crystal & space group & system & functional & D(E) averaged from about 0.2 eV below to about 0.2 eV above E$_F$ [states/eV per atom] \\
\hline
ReSSe & R3m, rhombohedral & two-dimensional structure, 2 layers & PBE+D3(BJ) & 0.685 \\